Simulation summary

[LAK on r2SCAN geometries] In-Ga-O in the amorphous phase (In:Ga at. ratio 1:2), O atom (neighbours Ga at 1.82 Å (which has 4 O), Ga at 1.94 Å (5 O), Ga at 1.96 Å (5 O); 2.17 Å from the defect) at an O vacancy (charge +2; the missing O was bonded to 2 In and 1 Ga; nearest metals Ga at 2.1 Å, In at 2.2 Å, In at 2.4 Å, Ga at 2.9 Å and Ga at 3.4 Å) (remark: such values missed their lab check; a learned potential made the glass): NQCC C_Q for ¹⁷O = 4.64 MHz, EFG tensor asymmetry = 0.76